DFT results

At the PET-OMat-S (machine-learned potential) level, TiMo3C4 (P3m1) shows an elastic constant C44 of 88.82 GPa.

According to GGA-PBE, YMn6Co6 (C2/m) has a formation energy of -0.05 eV per atom.

According to PET-OMat-S+D3(BJ) (machine-learned potential), BaCd2PAs (P4mm) (lattice fixed to that of BaCa2PAs) has a bulk modulus of 15 GPa.

At the GGA-PBE level, Ti2Nb3MoN6 (Cm) shows a density of 7.439 g/cm³, a mean distance to the nearest neighbour of 2.123 Å, a lattice constant a of 9.874 Å, a lattice constant b of 4.337 Å, a lattice constant c of 6.103 Å and a β of the conventional cell of 108.7 °.

According to GGA-PBE, Ru4CuAl5 (P-6m2) (on the lattice of Ag4CuAl5) has a theoretical band gap of 0.00 eV.

At the PET-OMat-S (machine-learned potential) level, Hf2Sn2PI (P4mm) shows an elastic constant C44 of 23.66 GPa.

At the RPBE level, CaAu2ZrSn2 (R3m) (remark: doubtful: it includes the strain energy of another functional's geometry) shows a formation energy of -0.60 eV per atom.

According to GGA-PBEsol, Ca4Mg7Zn (Amm2) (biaxially strained by +2% in the (001) plane) has a volume of 27.1 Å³ per atom.

According to r²SCAN, PdNiAg2 (Pmmm) (biaxially strained by +1.6% in the (010) plane) has a magnetic moment of 0.21 μB per atom.

At the GGA-PBEsol level, NaSn2As2 (R-3m) (under 3 GPa) shows a change in volume of -6.657 %.

At the PET-OMat-S (machine-learned potential) level, Ga2AlPSb2 (Imm2) (remark: without LO-TO splitting) shows a highest zone-center phonon of 360 cm⁻¹.

According to r2SCAN+D4, CuHFCl (R3m) (biaxially strained by -1% in the (0001) plane) has a theoretical band gap of 1.50 eV.